Relaxed structures from a DFT study of Ga on Al's site next to a vacancy of O in Al2O3 (R-3c)

They can include metastable forms and reference structures, such as a clean host or a free molecule. Learned potentials proposed many of the starting structures, and made any amorphous part.

A periodic cell (Al75GaO113, charge +1, net moment 1 μB), relaxed in HSE06:
189
Lattice="4.7596 10.9917 -4.3321 7.1393 -9.6178 -4.3321 -11.8989 -1.374 -4.3321" pbc="T T T"
Al 0.013 0.002 -11.086
Al 0.018 -2.759 -10.609
Al -2.374 1.379 -10.592
Al 2.384 1.376 -10.59
O -0.93 -4.112 -9.751
O 1.656 -2.861 -9.751
O -0.688 -1.261 -9.772
O -3.114 -5.37 -9.745
O -3.124 -2.827 -9.715
O 4.035 -1.262 -9.745
O -3.312 -0.017 -9.725
O 1.466 0.003 -9.749
O 6.22 0 -9.748
O -0.726 1.255 -9.747
O 4.035 1.262 -9.749
O -3.111 2.855 -9.748
O 1.65 2.856 -9.746
O -0.928 4.108 -9.745
O -3.112 5.376 -9.746
Al -2.291 -1.365 -8.977
Al -4.769 -5.499 -8.908
Al -0.005 -5.49 -8.908
Al 2.385 -1.376 -8.908
Al 7.139 -1.374 -8.903
Al 0.001 2.743 -8.902
Al 4.759 2.75 -8.911
Al -4.761 2.781 -8.91
Al -2.398 6.858 -8.893
Al -4.82 0.087 -8.498
Al -4.759 -8.244 -8.425
Al -2.394 -4.127 -8.428
Al 2.382 -4.123 -8.426
Al 0.023 0.009 -8.433
Al 4.757 -0.001 -8.424
Al 9.522 0 -8.428
Al -2.376 4.12 -8.422
Al 2.376 4.111 -8.422
Al -4.756 8.248 -8.425
O -3.835 -9.615 -7.584
O -6.411 -8.358 -7.581
O -1.651 -8.354 -7.581
O -4.031 -6.755 -7.581
O 0.725 -6.754 -7.582
O -6.217 -5.499 -7.579
O -1.463 -5.49 -7.582
O 3.303 -5.497 -7.583
O -4.041 -4.225 -7.574
O 0.726 -4.232 -7.588
O 5.489 -4.233 -7.581
O -6.406 -2.64 -7.577
O -1.669 -2.622 -7.615
O 3.109 -2.635 -7.583
O 7.871 -2.63 -7.572
O 0.918 -1.373 -7.585
O 5.686 -1.367 -7.572
O 10.441 -1.371 -7.579
O -6.4 -0.108 -7.582
O -1.693 -0.111 -7.629
O 3.108 -0.113 -7.58
O 7.871 -0.111 -7.578
O -4.042 1.478 -7.59
O 0.726 1.482 -7.577
O 5.488 1.483 -7.581
O 10.246 1.483 -7.574
O -1.459 2.744 -7.583
O 3.302 2.743 -7.582
O 8.065 2.745 -7.58
O -6.217 2.75 -7.586
O -4.031 4.006 -7.583
O 0.727 4.004 -7.579
O 5.485 4.009 -7.586
O -6.409 5.607 -7.585
O -1.654 5.604 -7.574
O 3.107 5.604 -7.583
O -3.836 6.87 -7.581
O 0.922 6.861 -7.57
O -6.406 8.131 -7.592
O -1.654 8.132 -7.577
O -4.029 9.732 -7.582
Al -2.391 1.384 -6.75
Al 7.138 1.373 -6.774
Al -7.146 -6.873 -6.741
Al -2.377 -6.871 -6.739
Al 2.378 -6.868 -6.741
Al -4.836 -2.847 -6.66
Al 0.02 -2.755 -6.743
Al 4.761 -2.749 -6.742
Al 9.525 -2.749 -6.746
Al -7.144 1.384 -6.734
Al 2.381 1.371 -6.735
Al -4.755 5.495 -6.74
Al -0.003 5.485 -6.73
Al 4.759 5.496 -6.741
Al -2.383 9.619 -6.735
Al 2.382 -9.615 -6.254
Al -4.762 -5.534 -6.252
Al -0.002 -5.497 -6.26
Al 4.758 -5.497 -6.259
Al -7.148 -1.367 -6.257
Al 2.386 -1.374 -6.257
Al 7.137 -1.372 -6.253
Al -0.002 2.743 -6.254
Al -9.524 2.752 -6.256
Al -4.768 2.752 -6.253
Al 4.749 2.755 -6.268
Al 7.14 6.873 -6.262
Ga -2.351 -1.389 -6.173
Al -2.378 6.867 -6.249
Al 2.376 6.868 -6.249
O 4.033 -9.73 -5.416
O 1.651 -8.133 -5.415
O 6.412 -8.134 -5.417
O -0.925 -6.869 -5.417
O 3.836 -6.871 -5.416
O -3.113 -5.618 -5.412
O 1.649 -5.608 -5.418
O 6.409 -5.61 -5.415
O -5.506 -4.045 -5.395
O -0.736 -4.001 -5.428
O 4.034 -4.011 -5.416
O -3.349 -2.802 -5.411
O 1.469 -2.756 -5.419
O -8.055 -2.748 -5.414
O 6.217 -2.746 -5.412
O -10.242 -1.483 -5.416
O -5.476 -1.496 -5.438
O -0.657 -1.487 -5.399
O 4.036 -1.486 -5.413
O -7.866 0.115 -5.417
O -3.155 0.144 -5.43
O 1.663 0.114 -5.411
O 6.422 0.12 -5.387
O -10.442 1.378 -5.414
O -5.691 1.379 -5.415
O -0.932 1.358 -5.426
O 3.846 1.377 -5.413
O -7.873 2.642 -5.415
O -3.111 2.638 -5.42
O 1.651 2.633 -5.414
O 6.41 2.659 -5.435
O -5.492 4.237 -5.418
O -0.728 4.229 -5.413
O 4.029 4.237 -5.418
O -3.303 5.494 -5.415
O 1.456 5.495 -5.41
O 6.212 5.504 -5.42
O -0.728 6.757 -5.409
O 4.029 6.762 -5.418
O 1.651 8.357 -5.416
O 6.416 8.357 -5.419
O 3.837 9.618 -5.419
Al 4.761 -8.242 -4.577
Al -2.372 -4.152 -4.558
Al 2.384 -4.127 -4.577
Al -9.519 0.003 -4.573
Al -4.783 0.006 -4.564
Al 0.022 0.017 -4.557
Al 4.752 -0.004 -4.571
Al -2.379 4.124 -4.574
Al 2.378 4.121 -4.572
Al 4.765 8.246 -4.582
Al 2.378 -6.869 -4.095
Al 4.755 -2.757 -4.098
Al 0.014 -2.75 -4.082
Al -7.145 1.381 -4.089
Al -2.382 1.384 -4.086
Al 2.388 1.38 -4.09
Al 0.002 5.497 -4.085
Al 4.754 5.498 -4.094
Al -4.765 -2.759 -4.046
O 3.106 -5.386 -3.251
O 0.923 -4.124 -3.252
O -1.655 -2.858 -3.263
O -4.028 -1.263 -3.257
O -6.218 -0.004 -3.256
O -1.46 -0.003 -3.262
O -1.649 2.86 -3.251
O 3.111 -2.861 -3.25
O 0.736 -1.259 -3.241
O 3.312 0.002 -3.248
O -4.034 1.262 -3.249
O 0.732 1.265 -3.25
O 3.11 2.862 -3.249
O 0.924 4.124 -3.245
O 3.108 5.385 -3.249
Al -2.376 -1.373 -2.406
Al 2.385 -1.375 -2.405
Al 0.001 2.75 -2.405
Al 0.006 -0.001 -1.921

A periodic cell (Al75GaO113, charge +2), relaxed in HSE06:
189
Lattice="4.7596 10.9917 -4.3321 7.1393 -9.6178 -4.3321 -11.8989 -1.374 -4.3321" pbc="T T T"
Al 0.022 0.003 -11.09
Al 0.031 -2.767 -10.62
Al -2.375 1.382 -10.59
Al 2.387 1.377 -10.59
O -3.109 -5.362 -9.751
O 1.66 -2.862 -9.754
O -0.661 -1.266 -9.772
O 4.036 1.263 -9.752
O -0.935 -4.094 -9.738
O -3.142 -2.801 -9.679
O 4.037 -1.263 -9.743
O -3.33 -0.021 -9.686
O 1.468 0.005 -9.747
O 6.222 0 -9.746
O -0.738 1.237 -9.727
O -3.116 2.854 -9.748
O 1.648 2.856 -9.745
O -0.932 4.085 -9.739
O -3.112 5.372 -9.744
Al -2.245 -1.361 -9.03
Al -4.765 -5.507 -8.916
Al -0.002 -5.492 -8.909
Al 2.388 -1.378 -8.912
Al 7.141 -1.373 -8.905
Al 0.003 2.731 -8.894
Al -4.762 2.831 -8.92
Al 4.759 2.753 -8.927
Al -2.409 6.848 -8.874
Al -4.906 0.21 -8.583
Al -4.76 -8.249 -8.425
Al -2.377 -4.123 -8.429
Al 2.385 -4.124 -8.429
Al 0.03 0.005 -8.429
Al 4.753 -0.001 -8.429
Al 9.526 -0.001 -8.429
Al -2.368 4.112 -8.416
Al 2.373 4.116 -8.425
Al -4.754 8.251 -8.426
O -3.835 -9.615 -7.581
O -6.411 -8.36 -7.577
O -1.647 -8.355 -7.584
O -4.028 -6.767 -7.579
O 0.73 -6.755 -7.586
O -6.211 -5.493 -7.568
O -1.457 -5.487 -7.585
O 3.305 -5.5 -7.589
O -4.011 -4.271 -7.587
O 0.722 -4.228 -7.595
O 5.489 -4.232 -7.58
O -6.444 -2.63 -7.599
O -1.748 -2.578 -7.568
O 3.106 -2.634 -7.586
O 7.872 -2.623 -7.565
O 0.906 -1.377 -7.582
O 5.688 -1.358 -7.564
O 10.438 -1.369 -7.568
O -1.748 -0.175 -7.592
O -6.386 -0.099 -7.587
O 3.103 -0.113 -7.581
O 7.873 -0.109 -7.571
O -4.055 1.467 -7.598
O 0.717 1.472 -7.57
O 5.483 1.485 -7.586
O 10.242 1.478 -7.557
O -1.466 2.725 -7.578
O 3.295 2.744 -7.588
O 8.068 2.746 -7.581
O -6.216 2.754 -7.597
O -4.028 4.003 -7.582
O 0.722 4 -7.58
O 5.477 4.018 -7.604
O -6.408 5.607 -7.586
O -1.658 5.595 -7.561
O 3.107 5.611 -7.59
O -3.836 6.87 -7.58
O 0.933 6.872 -7.576
O -6.404 8.131 -7.595
O -1.653 8.131 -7.573
O -4.027 9.733 -7.583
Al 9.526 -2.756 -6.754
Al 7.134 1.377 -6.816
Al 4.757 5.505 -6.751
Al -7.153 -6.874 -6.741
Al -2.367 -6.873 -6.744
Al 2.383 -6.872 -6.749
Al 0.033 -2.765 -6.735
Al 4.759 -2.748 -6.75
Al -7.146 1.397 -6.73
Al -2.405 1.366 -6.747
Al 2.378 1.371 -6.736
Al -4.752 5.495 -6.739
Al 0 5.485 -6.731
Al -2.382 9.62 -6.737
Ga -4.874 -2.924 -6.646
Al 2.383 -9.62 -6.256
Al 0.002 -5.5 -6.263
Al 4.759 -5.498 -6.262
Al -7.166 -1.354 -6.252
Al 2.386 -1.372 -6.259
Al 7.133 -1.368 -6.253
Al -9.523 2.753 -6.259
Al -4.772 2.752 -6.254
Al 4.726 2.774 -6.294
Al 2.378 6.871 -6.252
Al 7.142 6.883 -6.269
Al -4.756 -5.586 -6.241
Al -0.01 2.74 -6.249
Al -2.377 6.865 -6.24
Al -2.232 -1.38 -6.129
O -3.141 0.055 -5.482
O 6.396 2.718 -5.485
O 4.035 -9.729 -5.413
O 1.656 -8.134 -5.423
O 6.413 -8.135 -5.412
O -0.927 -6.868 -5.425
O 3.837 -6.872 -5.42
O -3.108 -5.611 -5.415
O 1.651 -5.607 -5.426
O 6.408 -5.611 -5.414
O -0.732 -3.994 -5.436
O 4.034 -4.012 -5.418
O -8.046 -2.751 -5.416
O 1.471 -2.754 -5.421
O -3.292 -2.712 -5.437
O 6.219 -2.741 -5.405
O -10.235 -1.48 -5.415
O -5.489 -1.485 -5.439
O -0.65 -1.482 -5.389
O 4.034 -1.485 -5.421
O -7.866 0.124 -5.42
O 1.667 0.116 -5.41
O 6.431 0.14 -5.358
O -0.937 1.343 -5.425
O -10.442 1.38 -5.414
O -5.684 1.376 -5.42
O 3.849 1.387 -5.418
O -7.87 2.646 -5.419
O -3.114 2.611 -5.423
O 1.648 2.634 -5.415
O -5.493 4.237 -5.421
O -0.73 4.226 -5.411
O 4.023 4.248 -5.426
O -3.303 5.488 -5.415
O 1.453 5.499 -5.413
O 6.206 5.524 -5.427
O -0.725 6.758 -5.406
O 4.027 6.77 -5.42
O 1.654 8.36 -5.413
O 6.42 8.362 -5.421
O 3.84 9.622 -5.415
O -5.49 -4.106 -5.33
Al 4.762 -8.241 -4.579
Al -2.366 -4.139 -4.566
Al 2.38 -4.13 -4.582
Al -9.517 0.008 -4.572
Al -4.763 0.007 -4.57
Al 4.734 -0.001 -4.582
Al -2.38 4.117 -4.576
Al 2.375 4.126 -4.577
Al 4.769 8.249 -4.588
Al 0.037 0.022 -4.544
Al 2.376 -6.865 -4.103
Al 4.743 -2.771 -4.114
Al 0.024 -2.745 -4.074
Al -7.137 1.378 -4.088
Al -2.367 1.383 -4.083
Al 2.386 1.391 -4.091
Al 0 5.499 -4.084
Al 4.747 5.504 -4.102
Al -4.761 -2.75 -4.021
O 3.106 -5.385 -3.255
O 0.925 -4.12 -3.257
O -1.65 -2.852 -3.267
O 3.111 -2.859 -3.253
O -4.025 -1.261 -3.251
O -6.21 -0.006 -3.26
O -1.457 -0.003 -3.262
O -4.022 1.253 -3.266
O -1.646 2.861 -3.253
O 3.114 2.868 -3.252
O 3.11 5.388 -3.251
O 0.741 -1.254 -3.238
O 3.313 0.013 -3.248
O 0.734 1.269 -3.248
O 0.926 4.128 -3.245
Al -2.371 -1.371 -2.402
Al 2.387 -1.372 -2.404
Al 0.004 2.754 -2.405
Al 0.011 0.002 -1.913

A periodic cell (Al75GaO113, charge +1, net moment 1 μB), relaxed in HSE06:
189
Lattice="4.7596 10.9917 -4.3321 7.1393 -9.6178 -4.3321 -11.8989 -1.374 -4.3321" pbc="T T T"
Al -0.014 -0.007 -11.061
Al 0.007 -2.743 -10.593
Al -2.399 1.374 -10.577
Al 2.381 1.376 -10.592
O -3.094 -5.4 -9.757
O -0.924 -4.118 -9.755
O -3.11 -2.865 -9.75
O -0.733 -1.26 -9.751
O -3.306 -0.005 -9.75
O -0.923 4.12 -9.756
O 1.652 -2.854 -9.748
O 4.032 -1.26 -9.743
O 1.448 0.008 -9.747
O 6.216 0.004 -9.75
O -0.741 1.266 -9.746
O 4.03 1.267 -9.748
O -3.116 2.865 -9.74
O 1.65 2.864 -9.747
O -3.112 5.388 -9.748
Al -4.742 -5.498 -8.911
Al 0.006 -5.483 -8.898
Al -2.38 -1.374 -8.906
Al 2.378 -1.367 -8.906
Al 7.137 -1.369 -8.91
Al -4.765 2.746 -8.906
Al -0.002 2.749 -8.905
Al 4.758 2.75 -8.908
Al -2.382 6.875 -8.903
Al -2.37 -4.118 -8.422
Al 2.378 -4.113 -8.423
Al -4.757 -0.002 -8.431
Al -0.002 0.003 -8.42
Al 4.757 0.001 -8.425
Al 9.515 0.005 -8.431
Al -2.385 4.123 -8.416
Al 2.377 4.12 -8.423
Al -4.758 8.243 -8.416
Al -4.862 -8.247 -8.331
O -3.88 -9.581 -7.557
O -6.466 -8.35 -7.566
O -1.635 -8.327 -7.571
O -4.014 -6.788 -7.619
O 0.73 -6.75 -7.584
O -6.208 -5.514 -7.592
O -1.455 -5.489 -7.582
O 3.298 -5.489 -7.581
O -4.027 -4.249 -7.589
O 0.728 -4.228 -7.583
O 5.495 -4.245 -7.567
O -6.407 -2.642 -7.585
O -1.65 -2.633 -7.586
O 3.11 -2.634 -7.579
O 7.87 -2.637 -7.582
O -3.836 -1.378 -7.587
O 0.922 -1.369 -7.58
O 5.683 -1.375 -7.583
O 10.444 -1.358 -7.588
O -6.404 -0.116 -7.593
O -1.653 -0.11 -7.583
O 3.107 -0.109 -7.578
O 7.868 -0.112 -7.586
O -4.035 1.487 -7.586
O 0.725 1.49 -7.578
O 5.483 1.487 -7.583
O 10.244 1.499 -7.593
O 8.05 2.745 -7.585
O -6.222 2.754 -7.586
O -1.459 2.751 -7.579
O 3.299 2.75 -7.579
O -4.035 4.014 -7.58
O 0.726 4.012 -7.578
O 5.483 4.012 -7.584
O -6.411 5.617 -7.585
O -1.653 5.607 -7.58
O 3.102 5.61 -7.583
O -3.836 6.871 -7.581
O 0.921 6.87 -7.582
O -6.414 8.14 -7.583
O -1.651 8.133 -7.582
O -4.04 9.721 -7.558
Al 4.756 5.5 -6.75
Al -7.164 -6.854 -6.72
Al -2.375 -6.858 -6.732
Al 2.377 -6.867 -6.742
Al -4.753 -2.752 -6.743
Al 0.001 -2.744 -6.741
Al 4.759 -2.744 -6.741
Al 9.52 -2.705 -6.746
Al -7.112 1.368 -6.745
Al -2.385 1.375 -6.75
Al 2.379 1.375 -6.743
Al 7.132 1.37 -6.744
Al -4.761 5.501 -6.74
Al -0.004 5.499 -6.742
Al -2.381 9.619 -6.737
Al 2.375 -9.615 -6.263
Al -4.768 -5.491 -6.254
Al 0.002 -5.49 -6.254
Al 4.742 -5.486 -6.261
Al -7.126 -1.39 -6.27
Al -2.383 -1.375 -6.262
Al 2.38 -1.372 -6.257
Al 7.134 -1.374 -6.261
Al -0.005 2.748 -6.262
Al 4.762 2.748 -6.264
Al -4.757 2.758 -6.261
Al -9.432 2.856 -6.35
Al -2.381 6.875 -6.257
Al 2.378 6.876 -6.262
Al 7.131 6.873 -6.258
O 4.033 -9.723 -5.425
O 1.652 -8.127 -5.419
O 6.466 -8.095 -5.408
O -0.923 -6.863 -5.413
O 3.848 -6.867 -5.417
O 6.477 -5.652 -5.422
O -3.115 -5.609 -5.425
O 1.655 -5.606 -5.416
O -5.492 -4.01 -5.42
O -0.73 -4.007 -5.416
O 4.038 -4.014 -5.41
O -3.304 -2.752 -5.422
O 6.223 -2.759 -5.418
O -8.065 -2.741 -5.414
O 1.457 -2.744 -5.416
O -10.276 -1.525 -5.432
O -5.483 -1.489 -5.421
O -0.734 -1.485 -5.419
O 4.034 -1.487 -5.415
O -7.807 0.122 -5.436
O -3.111 0.112 -5.419
O 1.649 0.12 -5.408
O 6.409 0.109 -5.421
O -5.674 1.386 -5.418
O -0.921 1.377 -5.408
O 3.833 1.382 -5.408
O -7.873 2.644 -5.42
O -3.11 2.638 -5.424
O 1.647 2.638 -5.409
O 6.409 2.636 -5.419
O -5.49 4.241 -5.417
O -0.725 4.23 -5.399
O 4.032 4.234 -5.418
O -3.302 5.501 -5.414
O 1.453 5.494 -5.41
O 6.214 5.497 -5.418
O -0.73 6.756 -5.412
O 4.031 6.763 -5.423
O 1.649 8.359 -5.419
O 6.409 8.355 -5.419
O 3.831 9.625 -5.422
Al 4.737 -8.251 -4.57
Al -2.382 -4.122 -4.577
Al 2.377 -4.118 -4.572
Ga -9.535 0.036 -4.641
Al -4.764 -0.003 -4.578
Al -0.005 -0.007 -4.586
Al 4.761 0.001 -4.579
Al -2.393 4.127 -4.585
Al 2.385 4.122 -4.617
Al 4.759 8.252 -4.579
Al 2.372 -6.866 -4.09
Al 4.766 -2.752 -4.093
Al -4.76 -2.747 -4.093
Al -0.004 -2.747 -4.096
Al -7.123 1.383 -4.087
Al -2.401 1.364 -4.113
Al 2.384 1.376 -4.092
Al -0.002 5.503 -4.092
Al 4.775 5.51 -4.109
O 0.92 -4.117 -3.253
O -1.654 -2.855 -3.254
O 3.112 -2.861 -3.252
O -4.031 -1.259 -3.255
O 0.725 -1.251 -3.261
O -6.218 0.001 -3.252
O -4.037 1.264 -3.254
O -1.692 2.859 -3.265
O 3.112 5.417 -3.278
O 3.099 -5.381 -3.247
O -1.453 0.017 -3.246
O 3.302 0.005 -3.245
O 0.745 1.296 -3.211
O 3.103 2.871 -3.221
O 0.937 4.1 -3.208
Al -0.093 2.751 -2.485
Al -2.384 -1.373 -2.414
Al 2.381 -1.381 -2.416
Al -0.009 -0.007 -1.936

A periodic cell (Al75GaO113), relaxed in HSE06:
189
Lattice="4.7596 10.9917 -4.3321 7.1393 -9.6178 -4.3321 -11.8989 -1.374 -4.3321" pbc="T T T"
Al 0 -0.002 -11.074
Al -0.014 -2.756 -10.597
Al -2.388 1.372 -10.585
Al 2.387 1.378 -10.57
O 1.643 -2.858 -9.751
O -0.73 -1.26 -9.753
O -3.301 -0.004 -9.751
O 1.454 0.005 -9.756
O -0.727 1.265 -9.759
O -0.923 4.122 -9.754
O -3.129 -5.382 -9.73
O -0.924 -4.134 -9.75
O -3.107 -2.87 -9.743
O 4.029 -1.261 -9.749
O 6.219 -0.002 -9.747
O 4.035 1.262 -9.746
O -3.111 2.861 -9.747
O 1.649 2.859 -9.749
O -3.11 5.387 -9.75
Al -4.769 -5.482 -8.904
Al -0.002 -5.496 -8.91
Al -2.382 -1.383 -8.911
Al 2.376 -1.375 -8.908
Al 7.142 -1.378 -8.903
Al -4.764 2.749 -8.906
Al -0.003 2.749 -8.9
Al 4.763 2.749 -8.9
Al -2.38 6.871 -8.905
Al -4.815 -8.24 -8.391
Al -2.384 -4.124 -8.432
Al 2.371 -4.119 -8.427
Al -4.761 -0.001 -8.424
Al -0.004 0 -8.425
Al 4.759 -0.001 -8.419
Al 9.522 -0.011 -8.419
Al -2.382 4.122 -8.419
Al 2.38 4.122 -8.414
Al -4.761 8.232 -8.424
O -3.832 -9.596 -7.609
O -6.432 -8.354 -7.577
O -1.642 -8.359 -7.577
O -4.025 -6.777 -7.598
O 0.736 -6.757 -7.571
O -6.217 -5.503 -7.587
O -1.46 -5.503 -7.584
O 3.291 -5.492 -7.582
O -4.036 -4.24 -7.573
O 0.725 -4.234 -7.582
O 5.477 -4.238 -7.58
O -6.41 -2.639 -7.583
O -1.652 -2.638 -7.583
O 3.105 -2.635 -7.584
O 7.862 -2.643 -7.58
O -3.837 -1.375 -7.581
O 0.919 -1.373 -7.585
O 5.682 -1.374 -7.583
O 10.442 -1.379 -7.58
O -6.411 -0.113 -7.582
O -1.652 -0.112 -7.585
O 3.103 -0.111 -7.585
O 7.87 -0.113 -7.583
O -4.028 1.483 -7.588
O 0.727 1.485 -7.585
O 5.488 1.486 -7.584
O 10.253 1.494 -7.593
O -6.209 2.75 -7.585
O -1.457 2.746 -7.588
O 3.303 2.746 -7.588
O 8.06 2.745 -7.583
O -4.03 4.011 -7.582
O 0.726 4.008 -7.586
O 5.489 4.011 -7.585
O -6.404 5.616 -7.591
O -1.651 5.61 -7.585
O 3.106 5.61 -7.587
O -3.837 6.869 -7.583
O 0.921 6.869 -7.584
O -6.41 8.14 -7.587
O -1.652 8.133 -7.582
O -4.034 9.724 -7.572
Al 9.531 -2.833 -6.757
Al -7.153 1.391 -6.752
Al -7.152 -6.863 -6.729
Al -2.376 -6.869 -6.725
Al 2.379 -6.872 -6.738
Al -4.76 -2.748 -6.739
Al -0.002 -2.749 -6.741
Al 4.758 -2.742 -6.743
Al -2.379 1.376 -6.748
Al 2.379 1.381 -6.737
Al 7.134 1.369 -6.739
Al -4.765 5.495 -6.742
Al 0.003 5.494 -6.736
Al 4.755 5.494 -6.737
Al -2.374 9.614 -6.733
Al 2.382 -9.62 -6.259
Al -4.762 -5.491 -6.253
Al 0.002 -5.497 -6.259
Al 4.74 -5.484 -6.264
Al -7.137 -1.372 -6.266
Al -2.38 -1.378 -6.263
Al 2.377 -1.371 -6.26
Al 7.155 -1.383 -6.26
Al -4.765 2.744 -6.263
Al 0.01 2.753 -6.25
Al 4.754 2.753 -6.251
Al -2.381 6.869 -6.259
Al 7.133 6.873 -6.259
Al 2.378 6.859 -6.249
Ga -9.7 2.403 -5.878
O 4.037 -9.726 -5.42
O 1.656 -8.133 -5.414
O 6.454 -8.096 -5.419
O -0.923 -6.871 -5.415
O 3.843 -6.869 -5.417
O -3.111 -5.612 -5.418
O 1.654 -5.608 -5.414
O 6.428 -5.623 -5.42
O -5.492 -4.01 -5.415
O -0.729 -4.011 -5.418
O 4.028 -4.01 -5.413
O -3.303 -2.75 -5.417
O -8.062 -2.745 -5.415
O 1.455 -2.746 -5.417
O 6.21 -2.748 -5.416
O -10.242 -1.468 -5.415
O -5.488 -1.49 -5.416
O -0.73 -1.485 -5.417
O 4.028 -1.487 -5.419
O -7.865 0.104 -5.407
O -3.106 0.108 -5.417
O 1.646 0.111 -5.414
O 6.415 0.107 -5.418
O -5.67 1.363 -5.417
O -0.923 1.377 -5.413
O 3.841 1.363 -5.429
O -7.821 2.614 -5.392
O -3.115 2.632 -5.424
O 1.657 2.636 -5.413
O 6.412 2.633 -5.418
O -5.488 4.234 -5.417
O -0.751 4.234 -5.431
O 4.034 4.232 -5.422
O -3.31 5.5 -5.418
O 1.444 5.491 -5.419
O 6.221 5.499 -5.419
O -0.736 6.76 -5.416
O 4.046 6.775 -5.448
O 1.654 8.357 -5.416
O 6.412 8.367 -5.42
O 3.841 9.629 -5.417
Al 4.751 -8.249 -4.574
Al -2.379 -4.122 -4.571
Al 2.375 -4.121 -4.572
Al -4.759 -0.008 -4.577
Al -0.004 -0.001 -4.578
Al 4.762 0 -4.579
Al -2.396 4.124 -4.587
Al 4.755 8.243 -4.577
Al -9.485 -0.033 -4.532
Al 2.389 4.136 -4.475
Al 2.377 -6.869 -4.089
Al -4.758 -2.75 -4.091
Al -0.002 -2.747 -4.092
Al 4.756 -2.745 -4.094
Al -7.113 1.376 -4.091
Al -2.398 1.363 -4.109
Al 2.384 1.375 -4.103
Al -0.007 5.495 -4.1
Al 4.754 5.5 -4.101
O 3.107 -5.383 -3.25
O 0.925 -4.121 -3.255
O -1.652 -2.856 -3.255
O 3.109 -2.86 -3.25
O -4.028 -1.263 -3.25
O 3.303 -0.006 -3.255
O -4.035 1.259 -3.25
O 3.121 2.823 -3.264
O -1.697 2.856 -3.264
O 0.862 4.094 -3.29
O 3.13 5.422 -3.329
O 0.73 -1.254 -3.249
O -6.215 -0.005 -3.247
O -1.454 0.011 -3.246
O 0.733 1.278 -3.232
Al -0.075 2.76 -2.49
Al -2.375 -1.376 -2.407
Al 2.386 -1.372 -2.412
Al 0.011 0.006 -1.928
